Calculated properties

Calculations on a (010)-oriented monoclinic HfAgRbTe3 surface [P21/m] (t_film = 4.2 Å) with PW91 yield a calculated electronic band gap of 1.43 eV.